DFT results

[PBEsol on r2SCAN geometries] zirconium(IV) carbide (ZrC) [Fm-3m], Ge diffusion via vacancies, occupying the C lattice site, associated with a missing C atom (remark: the same calculation in r2SCAN missed its lab check): activation energy of diffusion at a fixed vacancy concentration = 2.85 eV